## C-doped 2H-MoS₂ (P63/mmc) with 2.08% of S sites substituted (7.7×10²⁰ cm⁻³), neutral dopants periodically arranged in the layered bulk, cell fixed to the undoped r2SCAN+rVV10 one, spin-orbit interaction omitted
TASK on r²SCAN+rVV10 geometries results
remark: not checked against measurements
theoretical HOMO–LUMO gap of the doped supercell over the sampled k-points: 0.663 eV

## β-Si₃N₄(0001) (NH₂: 6.0 nm⁻², NH: 6.0 nm⁻²), etch step (*N)SiF3 + COF2(g) → *N(COF) + SiF4(g) (COF2 breaking the last Si-N back bond; once the site has reacted with 2 HF; the site also has a dative bond), lateral cell size: 1.50 nm²
rev-vdW-DF2//r²SCAN+rVV10 results
remark: r2SCAN+rVV10 missed its lab check on barriers; a higher saddle may lie on the way; a lower path may exist; other bonds change too; the reference surface relaxed to a lower form; the saddle covers only a later part of the step
forward barrier from the adsorbed state: 2.27 eV
transition-state energy minus the sum of the isolated reactant energies: 1.92 eV
effective activation energy Ea,eff (largest rise from any state to any subsequent state, desorption included): 2.27 eV

## bare (0001)-oriented Ru, band of the C-H stretch of CH bonded to two C and O (one mode per cell) at the reacting site after the step AlMe2(OiPr) → AlMe(OiPr)* + Me*, slab model with a cell area of 1.0 nm²
PBEsol results
remark: the product may have lower forms
average length of the stretching bonds: 1.120 angstrom

## amorphous Ga-Zn oxide (Ga:Zn = 2:1), Ga atom (bonded to 5 O at 1.91 to 1.97 Å), defect-free, quenched sample 4
LAK on r²SCAN geometries results
remark: such values missed their lab check; a learned potential made the glass; the sign means little, as η is near 1
NQCC C_Q for Ga-71: -12.7 MHz

## bare bixbyite Y2O3(111), recoil ejection of O from the surface, 10.19 eV O recoil perpendicular to and away from the surface, outermost site, 3 O–Y surface bonds, cell area 1.94 nm², 0 K, one run
r²SCAN molecular dynamics results
potential energy gain after 55.73 fs: 8.49 eV
potential energy gain after 69.08 fs: 8.59 eV

## SiO₂(101) (α-cristobalite, 4.9 single silanols/nm²), reaction La-O-H* + ZrCl4 → La-O-ZrCl3* + HCl (next cycle's ligand exchange; following O-H* + LaCp3 → O-La(C5H5)2* + CpH and then O-La(C5H5)2* + H2O → O-La(C5H5)(OH)* + CpH and then O-La(C5H5)(OH)* + H2O → O-La(OH)2* + CpH; the grafted La is bonded to two O and two OH of the surface), computational cell spanning 1.63 nm^2
HSE06-D3(BJ)//r²SCAN+rVV10 results
remark: not checked against measurements; the starting surface has a lower form
E(pre-reaction complex) − E(surface) − E(gas-phase reactant): -2.34 eV
E(separated products) − E(separated reactants): -0.95 eV
energy of the separated products relative to the separated reactants for the best site identified: -1.19 eV
net energy change for adsorption plus surface reaction, starting from separated reactants and excluding product desorption: -1.19 eV
desorption energy of the gas-phase product: 0.25 eV

## amorphous ZnSnO₃ network, reaction Sn-O + H2 → Sn-H + H-O of one molecule with one Sn-O bond, one Sn–O bond (1.96 Å, chosen for a low saddle-point energy), Sn under attack 5-fold coordinated by O, leaving O shared by 2 Zn and 1 Sn at 104° and 124° to the bond
rev-vdW-DF2 on r²SCAN+rVV10 geometries results
remark: barely checked against measurements; a learned potential made the glass; probably about 0.2 eV too low, to judge by coupled cluster on molecules; the search is unsure in glasses with a metal; reducing the cations instead may be far more favourable; the attacked bond doesn't fully break; a higher saddle may lie on the way
activation energy relative to the molecule's lowest-energy state next to the bond: 0.33 eV

## gas-phase ligand-exchange reaction WBr₅ + TiCl₄ → WBr₄Cl + TiBrCl₃
ωB97M-V//ωB97X-D3(BJ) results
remark: not checked against measurements; strong spin-orbit coupling is left out
molar reaction enthalpy ΔrH at T = 298 K: -0.1 kJ/mol
ΔGr at 1 bar and 100 °C: -4.6 kJ/mol
ΔGr at 1 bar and 200 °C: -5.9 kJ/mol
ΔGr at 1 bar and 300 °C: -7.1 kJ/mol
ΔGr at 1 bar and 400 °C: -8.3 kJ/mol

## Hf [P6₃/mmc], pure shear stress on the (10-10) plane in the [-12-10] direction
r2SCAN results
shortest Hf–Hf bond length at peak stress among bonds present in the unstrained crystal: 3.09 angstrom
maximum Hf-Hf distance at maximum stress among pairs that are neighbors at zero strain: 3.40 angstrom

## F dopant at the O site of amorphous Ga-Zn-O with cation ratio Ga:Zn = 1:5, O site with original O–Zn bond lengths of 1.82, 2.05, 2.12 and 2.18 Å, EF at the CBM, referenced to ½F₂ and ½O₂
r2SCAN results
remark: a learned potential made the glass; not checked against measurements; one site in one model
E_form, charge state +1: -1.32 eV

## interstitial Rh in amorphous ZrSiO₄, total charge 0, sample mean over the set of cells
PBEsol on r²SCAN geometries results
remark: not checked against measurements; a learned potential made the glass
migration energy barrier to a distance of 10 Å, referenced to the lowest site: 1.75 eV

## first transition state for hydrolysis of the Si-Ge bond of the SiGe cluster model Si(GeH₃)(OH)₂-GeH₃ in aqueous solution, 4 further explicit waters, in pure water, associative path; at this point: Si-O forms
B3LYP-D4/C-PCM results
d(Si–Ge) for the bond to the leaving group: 2.452 angstrom
unsigned wavenumber of the imaginary mode: 97 cm-1
Si-O distance (forming bond): 2.253 angstrom
angle θ between the incipient bond and the bond to the leaving group (LG): 178 deg